Crystal & System & Method & Remark & ΔBE(Zn 2p3/2) vs. the substrate peak [eV] \\
\hline
ZnO(10-10) (wurtzite, clean surface) & surface Zn atom (bonded to 3 O, and to F of the adsorbate; 0.1 Å above the adsorbate-free surface's top heavy atom; Zn-O 1.96 to 2.09 Å, Zn-adsorbate F 1.90 Å) beside reacted NF3 (split into FN (on O) and 2 × F (on Zn)), coverage 0.75 per nm² & HSE06 ΔSCF on r²SCAN+rVV10 geometries & its lab check passed, but had no case like this; other products may be lower & 0.79 \\